Computed values

Formula, Symmetry, Method, Result
monoclinic Rb2TeSe4, C2/m, r2SCAN+rVV10, electron effective mass 0.54 electron masses
tetragonal AuNiYSi2, I-4m2, DFT-r2SCAN, states at Fermi level with spin-orbit coupling 0.35 per eV per atom
rhombohedral Zn2Au4Hf, R-3m, DFT-r2SCAN, mean Bader charge (Hf) 1.87 e; mean Bader charge (Au) -0.69 e; mean Bader charge (Zn) 0.44 e
hexagonal Ru3Sc3GeP2, P-62m, DFT-r2SCAN, interband ε2 (0.5 eV) 5.5; interband ε2 (0.75 eV) 8.7; interband ε2 (1 eV) 11; interband ε2 (1.25 eV) 15; interband ε2 (1.5 eV) 22; interband ε2 (2 eV) 19
monoclinic V3Nb2As2, C2/m, DFT-r2SCAN, site moments (Nb) -0.04 μB
Gd4Si2O7Se3, I41/amd, DFT-r2SCAN, field gradient Vzz (Si) -2.77 ×10²¹ V/m²; field gradient's asymmetry (Si) 0.95
monoclinic Sr4As2O, P2_1/m, r2SCAN+rVV10, mean Bader basin volume (Sr) 22.1 Å³; mean Bader basin volume (As) 50.2 Å³; mean Bader basin volume (O) 17.3 Å³
monoclinic OsKCsBr6, C2, r2SCAN+rVV10, energy above hull 121 meV/atom; cohesive energy 3.10 eV/atom; density 4.04 g/cm³; formation energy with spin-orbit coupling -0.977 eV/atom